{"formula": "cubic CaScHg2", "sg": "Fm-3m", "xc": "r²SCAN", "heat of formation [eV atom⁻¹]": -0.50}